Relaxed structures from a DFT study of Si on C's site at the 30° Shockley partial in C (Fd-3m)

They can include metastable forms and reference structures, such as a clean host or a free molecule. Learned potentials proposed many of the starting structures, and made any amorphous part.

The defect in the dipole's cell (C575Si), relaxed in r2SCAN:
576
Lattice="13.4648 -12.3769 0.6472 12.7765 12.3769 -0.4994 0 0 10.0687" pbc="T T T"
C 7.857 5.917 -0.18
C 10.815 3.848 -0.058
C 16.621 4.383 -0.076
C 12.259 5.906 -0.054
C 16.611 5.914 -0.086
C 9.332 6.424 -0.111
C 18.055 6.434 -0.128
C 9.351 7.973 -0.092
C 9.403 1.782 -0.025
C 13.776 1.799 0.01
C 10.849 2.308 -0.018
C 15.212 2.32 -0.013
C 15.182 3.86 -0.045
C 12.269 4.365 -0.045
C 13.713 6.42 -0.049
C 13.722 7.96 -0.034
C 10.824 8.482 -0.041
C 15.172 8.47 -0.043
C 10.865 10.027 0.011
C 15.196 10.01 -0.006
C 12.335 10.544 0.034
C 8.116 -0.292 0.133
C 12.397 -0.262 0.083
C 9.508 0.237 0.075
C 8.142 -1.853 0.206
C 6.736 -3.94 0.312
C 6.735 -2.454 0.303
C 19.668 -2.29 0.28
C 5.28 -4.427 0.375
C 19.813 -3.853 0.354
C 3.853 -1.86 0.469
Si 21.333 -1.763 0.6
C 3.885 -0.282 0.561
C 2.504 0.25 0.625
C 2.628 1.815 0.743
C 25.88 -0.263 0.767
C 24.462 0.267 0.806
C 4.129 2.316 0.804
C 21.524 -0.057 0.935
C 4.159 3.861 0.863
C 21.669 2.411 1.004
C 21.683 3.925 1.014
C 5.643 4.356 0.976
C 7.12 6.444 1.041
C 20.218 1.942 1.132
C 8.608 3.841 1.137
C 18.787 4.418 1.113
C 18.782 5.935 1.108
C 6.026 -0.436 1.202
C 7.183 1.744 1.154
C 15.949 1.811 1.247
C 8.639 2.294 1.186
C 17.376 2.343 1.202
C 13.005 3.852 1.224
C 17.351 3.88 1.171
C 10.073 4.361 1.178
C 14.451 4.369 1.214
C 10.066 5.906 1.169
C 14.44 5.907 1.205
C 11.53 6.42 1.2
C 15.886 6.422 1.186
C 11.544 7.965 1.22
C 15.891 7.954 1.195
C 13.006 8.478 1.236
C 14.576 -0.256 1.33
C 18.887 -0.195 1.31
C 11.658 0.251 1.332
C 16.007 0.268 1.303
C 11.594 1.793 1.265
C 13.037 2.312 1.257
C 13.041 10.022 1.281
C 14.496 10.537 1.281
C 11.749 -10.536 1.389
C 13.206 -10.026 1.389
C 13.239 -8.482 1.431
C 14.701 -7.975 1.447
C 13.232 -3.858 1.44
C 13.197 -2.317 1.406
C 10.287 -1.815 1.417
C 14.637 -1.8 1.396
C 10.227 -0.272 1.359
C 7.346 0.203 1.351
C 10.352 -7.95 1.474
C 10.354 -6.421 1.482
C 14.71 -6.431 1.465
C 11.801 -5.909 1.461
C 16.173 -5.922 1.495
C 11.787 -4.373 1.451
C 16.161 -4.373 1.484
C 8.886 -3.88 1.496
C 17.621 -3.853 1.522
C 8.861 -2.343 1.464
C 17.567 -2.299 1.482
C 19 -1.749 1.49
C 20.203 0.486 1.488
C 19.115 -6.455 1.617
C 7.456 -5.932 1.561
C 7.45 -4.413 1.557
C 6.009 -1.908 1.55
C 20.595 -4.366 1.685
C 4.558 -3.915 1.658
C 4.574 -2.392 1.673
C 22.105 -3.897 1.828
C 4.737 0.213 1.794
C 1.785 -0.271 1.866
C 0.366 0.259 1.904
C 22.207 -2.373 1.989
C 23.647 -1.826 1.955
C 23.743 -0.245 2.054
C 22.369 0.327 2.132
C 4.864 1.765 2.059
C 22.398 1.888 2.218
C 6.385 2.246 2.303
C 6.384 3.821 2.285
C 20.958 4.435 2.298
C 7.858 5.914 2.34
C 19.498 2.472 2.375
C 19.499 3.952 2.363
C 7.858 4.351 2.355
C 16.623 4.382 2.442
C 16.613 5.915 2.432
C 9.336 6.415 2.416
C 18.057 6.434 2.39
C 9.352 7.955 2.44
C 18.118 0.292 2.531
C 9.394 1.78 2.495
C 13.779 1.799 2.527
C 18.093 1.856 2.463
C 10.846 2.305 2.5
C 15.215 2.32 2.504
C 10.814 3.847 2.46
C 15.184 3.859 2.473
C 12.269 4.364 2.472
C 12.26 5.906 2.464
C 13.715 6.42 2.468
C 13.725 7.961 2.484
C 10.827 8.48 2.484
C 15.178 8.473 2.474
C 10.883 10.031 2.545
C 15.209 10.015 2.509
C 13.913 -10.55 2.634
C 12.405 -0.261 2.599
C 16.724 -0.24 2.588
C 9.469 0.239 2.606
C 13.837 0.257 2.579
C 12.341 10.544 2.564
C 11.053 -9.999 2.68
C 15.385 -10.036 2.656
C 11.074 -8.465 2.712
C 15.423 -8.493 2.706
C 12.522 -7.961 2.701
C 12.529 -6.423 2.715
C 13.981 -5.913 2.718
C 9.617 -4.384 2.743
C 13.968 -4.372 2.709
C 11.056 -3.863 2.71
C 15.42 -3.858 2.72
C 11.024 -2.324 2.677
C 15.379 -2.315 2.683
C 8.119 -1.834 2.728
C 12.459 -1.804 2.653
C 16.818 -1.788 2.689
C 8.024 -0.301 2.661
C 16.898 -7.99 2.754
C 8.183 -6.43 2.798
C 16.909 -6.438 2.772
C 9.628 -5.913 2.754
C 18.381 -5.926 2.837
C 18.378 -4.363 2.82
C 6.717 -3.897 2.834
C 6.702 -2.352 2.824
C 5.278 -4.418 2.893
C 19.858 -3.835 2.89
C 19.864 -2.271 2.871
C 3.888 -1.859 2.983
C 3.99 -0.301 3.066
C 2.552 0.246 3.125
C 21.426 -1.781 3.152
C 20.268 0.444 3.18
C 25.873 -0.261 3.297
C 21.589 -0.208 3.334
C 24.454 0.273 3.335
C 2.64 1.81 3.254
C 4.134 2.309 3.317
C 4.163 3.86 3.377
C 20.255 1.916 3.549
C 21.679 2.413 3.503
C 21.685 3.927 3.528
C 5.644 4.356 3.491
C 18.786 4.421 3.643
C 18.781 5.937 3.635
C 7.121 6.442 3.56
C 7.16 1.736 3.681
C 8.632 2.287 3.705
C 17.373 2.343 3.726
C 8.604 3.836 3.656
C 13.005 3.851 3.74
C 17.35 3.881 3.695
C 10.072 4.356 3.697
C 14.451 4.369 3.731
C 10.067 5.9 3.687
C 14.44 5.906 3.722
C 11.531 6.418 3.718
C 15.886 6.421 3.703
C 11.546 7.963 3.737
C 15.89 7.952 3.714
C 18.966 -0.202 3.76
C 11.662 0.25 3.841
C 16.001 0.267 3.831
C 11.596 1.793 3.78
C 15.947 1.812 3.771
C 13.038 2.311 3.773
C 13.009 8.477 3.754
C 13.049 10.021 3.797
C 14.503 10.536 3.796
C 11.749 -10.535 3.912
C 13.206 -10.024 3.91
C 13.239 -8.481 3.95
C 13.196 -2.318 3.925
C 10.288 -1.815 3.929
C 14.636 -1.8 3.917
C 10.234 -0.271 3.867
C 14.573 -0.256 3.856
C 7.27 0.201 3.936
C 14.701 -7.973 3.965
C 10.353 -7.95 3.991
C 10.355 -6.421 4
C 14.712 -6.429 3.982
C 11.801 -5.909 3.979
C 16.176 -5.918 4.012
C 11.787 -4.373 3.969
C 16.166 -4.369 4
C 8.887 -3.88 4.008
C 13.232 -3.858 3.958
C 17.632 -3.846 4.037
C 8.862 -2.344 3.976
C 17.602 -2.294 3.986
C 19.077 -1.742 4.008
C 19.118 -6.454 4.133
C 7.456 -5.931 4.072
C 7.45 -4.414 4.064
C 20.596 -4.367 4.202
C 4.554 -3.919 4.181
C 4.564 -2.4 4.209
C 5.984 -1.905 4.161
C 22.081 -3.874 4.325
C 22.112 -2.314 4.405
C 1.797 -0.272 4.372
C 4.659 0.219 4.378
C 0.378 0.26 4.41
C 23.613 -1.814 4.454
C 5.97 -0.433 4.525
C 23.695 -0.246 4.581
C 22.253 0.304 4.643
C 4.843 1.774 4.588
C 22.356 1.863 4.725
C 6.378 2.258 4.823
C 6.381 3.825 4.803
C 20.961 4.423 4.813
C 19.537 2.355 4.881
C 19.521 3.9 4.872
C 7.858 4.352 4.872
C 7.857 5.913 4.855
C 16.611 5.914 4.949
C 9.332 6.422 4.923
C 18.055 6.435 4.908
C 9.344 7.974 4.941
C 18.213 0.297 5.036
C 9.403 1.781 5.01
C 13.776 1.799 5.045
C 18.119 1.833 4.973
C 10.85 2.306 5.016
C 15.211 2.32 5.022
C 10.816 3.845 4.977
C 15.182 3.86 4.99
C 12.27 4.363 4.989
C 16.621 4.383 4.959
C 12.261 5.904 4.981
C 13.715 6.419 4.985
C 13.725 7.959 5.001
C 10.822 8.483 4.993
C 15.174 8.47 4.992
C 10.865 10.03 5.046
C 15.199 10.01 5.029
C 13.918 -10.549 5.148
C 12.397 -0.262 5.117
C 16.767 -0.244 5.09
C 9.508 0.237 5.11
C 13.83 0.256 5.097
C 12.338 10.545 5.07
C 11.037 -10.014 5.196
C 15.389 -10.037 5.171
C 11.066 -8.474 5.23
C 15.425 -8.493 5.221
C 12.519 -7.965 5.219
C 12.527 -6.425 5.232
C 13.981 -5.914 5.235
C 13.969 -4.372 5.225
C 11.054 -3.863 5.227
C 15.423 -3.857 5.235
C 11.021 -2.324 5.194
C 15.388 -2.313 5.194
C 8.142 -1.853 5.24
C 12.455 -1.805 5.17
C 16.841 -1.787 5.198
C 8.116 -0.292 5.167
C 16.899 -7.991 5.27
C 8.181 -6.431 5.315
C 16.91 -6.438 5.288
C 9.626 -5.914 5.271
C 9.614 -4.383 5.26
C 18.378 -4.362 5.336
C 6.736 -3.939 5.347
C 6.735 -2.454 5.338
C 18.381 -5.927 5.353
C 5.28 -4.427 5.41
C 19.853 -3.832 5.406
C 19.853 -2.255 5.388
C 3.855 -1.86 5.503
C 21.381 -1.773 5.639
C 3.886 -0.282 5.596
C 2.505 0.251 5.66
C 25.881 -0.262 5.801
C 24.462 0.269 5.838
C 2.629 1.815 5.777
C 4.129 2.316 5.838
C 21.506 -0.216 5.909
C 4.16 3.862 5.897
C 21.668 2.392 6.033
C 21.682 3.916 6.047
C 5.643 4.356 6.009
C 18.788 4.414 6.148
C 18.782 5.934 6.143
C 7.12 6.44 6.074
C 6.026 -0.436 6.236
C 7.182 1.744 6.188
C 20.231 1.906 6.154
C 8.639 2.292 6.22
C 17.377 2.341 6.236
C 8.608 3.839 6.171
C 17.352 3.878 6.205
C 10.074 4.357 6.21
C 14.451 4.369 6.249
C 10.067 5.9 6.198
C 14.44 5.906 6.24
C 11.531 6.418 6.232
C 15.887 6.422 6.22
C 11.545 7.963 6.25
C 15.892 7.954 6.23
C 18.891 -0.209 6.345
C 16.007 0.267 6.336
C 11.594 1.792 6.3
C 15.949 1.811 6.281
C 13.037 2.311 6.292
C 13.005 3.851 6.258
C 13.008 8.477 6.268
C 13.047 10.022 6.311
C 14.499 10.536 6.313
C 11.751 -10.539 6.423
C 13.207 -10.026 6.423
C 13.196 -2.318 6.438
C 14.636 -1.801 6.428
C 10.227 -0.272 6.394
C 14.576 -0.257 6.363
C 7.347 0.203 6.385
C 11.658 0.251 6.367
C 13.239 -8.483 6.465
C 10.35 -7.956 6.508
C 14.701 -7.974 6.481
C 10.353 -6.424 6.516
C 14.711 -6.431 6.498
C 11.8 -5.911 6.495
C 16.174 -5.921 6.528
C 11.787 -4.374 6.485
C 16.164 -4.373 6.515
C 8.886 -3.88 6.531
C 13.232 -3.859 6.473
C 8.86 -2.344 6.499
C 17.592 -2.302 6.503
C 10.287 -1.815 6.452
C 19.051 -1.754 6.535
C 20.213 0.43 6.499
C 19.116 -6.455 6.65
C 7.455 -5.932 6.596
C 7.45 -4.413 6.592
C 17.626 -3.852 6.552
C 6.01 -1.908 6.585
C 20.594 -4.371 6.712
C 4.559 -3.915 6.693
C 4.574 -2.392 6.707
C 22.081 -3.879 6.826
C 4.738 0.213 6.829
C 22.111 -2.325 6.87
C 1.785 -0.271 6.9
C 0.367 0.259 6.936
C 23.622 -1.821 6.953
C 23.741 -0.254 7.077
C 22.358 0.279 7.143
C 4.864 1.764 7.093
C 22.39 1.859 7.235
C 6.385 2.246 7.337
C 6.384 3.82 7.318
C 20.958 4.429 7.328
C 19.504 2.45 7.402
C 19.503 3.938 7.392
C 7.858 4.35 7.388
C 7.857 5.911 7.37
C 9.334 6.414 7.432
C 18.058 6.434 7.424
C 9.35 7.952 7.444
C 9.394 1.78 7.53
C 18.095 1.849 7.494
C 10.846 2.305 7.535
C 15.215 2.32 7.538
C 10.813 3.847 7.494
C 15.184 3.859 7.507
C 12.269 4.364 7.506
C 16.624 4.382 7.476
C 12.26 5.906 7.497
C 16.613 5.914 7.466
C 13.714 6.42 7.502
C 13.725 7.961 7.517
C 10.825 8.479 7.506
C 15.178 8.473 7.508
C 15.209 10.015 7.543
C 12.404 -0.262 7.633
C 16.723 -0.243 7.618
C 9.469 0.239 7.64
C 13.837 0.256 7.613
C 18.117 0.287 7.563
C 13.779 1.799 7.561
C 10.881 10.029 7.552
C 12.34 10.543 7.581
C 13.913 -10.55 7.667
C 11.049 -10.012 7.709
C 15.386 -10.036 7.69
C 11.07 -8.472 7.745
C 15.422 -8.493 7.74
C 12.52 -7.965 7.735
C 12.527 -6.426 7.749
C 13.967 -4.374 7.741
C 11.056 -3.864 7.744
C 11.024 -2.324 7.711
C 15.376 -2.316 7.707
C 12.459 -1.805 7.686
C 16.815 -1.792 7.71
C 8.024 -0.301 7.695
C 16.897 -7.991 7.788
C 8.183 -6.433 7.83
C 16.907 -6.44 7.805
C 9.627 -5.915 7.788
C 13.98 -5.915 7.751
C 9.617 -4.385 7.777
C 18.373 -4.368 7.85
C 15.418 -3.86 7.75
C 8.119 -1.834 7.762
C 18.378 -5.93 7.87
C 5.278 -4.418 7.927
C 6.717 -3.897 7.869
C 19.85 -3.841 7.915
C 6.702 -2.352 7.859
C 19.844 -2.275 7.891
C 3.888 -1.859 8.018
C 21.407 -1.797 8.104
C 3.99 -0.302 8.1
C 2.551 0.245 8.159
C 20.267 0.421 8.212
C 25.871 -0.263 8.327
C 2.639 1.81 8.289
C 21.584 -0.225 8.358
C 24.451 0.27 8.365
C 4.133 2.308 8.351
C 4.162 3.858 8.411
C 21.677 2.404 8.527
C 5.643 4.354 8.525
C 20.256 1.9 8.58
C 21.685 3.922 8.556
C 7.118 6.439 8.59
C 7.16 1.737 8.715
C 8.632 2.288 8.74
C 8.604 3.838 8.69
C 17.351 3.879 8.728
C 10.071 4.359 8.729
C 18.787 4.416 8.673
C 10.065 5.905 8.717
C 18.782 5.934 8.666
C 11.53 6.42 8.75
C 15.885 6.421 8.737
C 15.889 7.952 8.748
C 18.952 -0.212 8.791
C 11.596 1.793 8.815
C 15.947 1.811 8.804
C 13.038 2.312 8.808
C 17.374 2.342 8.758
C 13.005 3.852 8.775
C 14.451 4.369 8.765
C 14.439 5.906 8.756
C 11.544 7.964 8.767
C 13.007 8.477 8.785
C 13.043 10.021 8.826
C 14.499 10.536 8.828
C 11.748 -10.538 8.943
C 13.205 -10.026 8.943
C 14.635 -1.801 8.948
C 10.234 -0.271 8.901
C 14.572 -0.257 8.889
C 11.662 0.251 8.875
C 16 0.266 8.863
C 13.238 -8.483 8.983
C 10.352 -7.953 9.023
C 14.7 -7.975 8.998
C 10.354 -6.423 9.033
C 14.709 -6.431 9.015
C 11.8 -5.91 9.012
C 16.172 -5.922 9.045
C 11.787 -4.374 9.002
C 16.16 -4.375 9.031
C 8.887 -3.881 9.042
C 13.232 -3.859 8.991
C 8.862 -2.344 9.01
C 13.196 -2.318 8.957
C 17.567 -2.3 8.998
C 10.289 -1.815 8.963
C 19.012 -1.764 9.016
C 7.27 0.201 8.97
C 7.456 -5.933 9.105
C 7.451 -4.414 9.098
C 17.618 -3.855 9.064
C 19.114 -6.458 9.166
C 20.587 -4.374 9.223
C 4.554 -3.919 9.215
C 4.564 -2.4 9.243
C 5.984 -1.905 9.196
C 22.094 -3.903 9.32
C 22.181 -2.39 9.281
C 1.796 -0.272 9.406
C 4.658 0.219 9.412
C 0.376 0.258 9.443
C 23.631 -1.829 9.453
C 5.97 -0.433 9.559
C 23.695 -0.247 9.611
C 4.843 1.774 9.622
C 22.264 0.334 9.676
C 22.363 1.88 9.749
C 6.381 3.825 9.837
C 20.961 4.422 9.845
C 6.378 2.258 9.857
C 19.534 2.359 9.916
C 19.52 3.901 9.903
C 7.858 4.354 9.907
C 18.117 1.834 10.006
C 16.763 -0.244 10.124
C 13.83 0.256 10.132
C 18.209 0.299 10.069
C 13.916 -10.551 10.181
C 11.04 -10.008 10.228
C 15.387 -10.038 10.205
C 11.021 -2.324 10.229
C 15.382 -2.313 10.228
C 12.456 -1.805 10.205
C 16.826 -1.787 10.228
C 11.068 -8.47 10.263
C 15.423 -8.495 10.255
C 12.52 -7.964 10.252
C 16.896 -7.994 10.304
C 8.181 -6.431 10.347
C 12.527 -6.425 10.266
C 16.904 -6.445 10.322
C 9.626 -5.915 10.305
C 13.981 -5.914 10.269
C 9.614 -4.383 10.294
C 13.968 -4.372 10.259
C 11.054 -3.863 10.261
C 15.421 -3.858 10.269
C 18.37 -5.938 10.387
C 18.36 -4.385 10.368
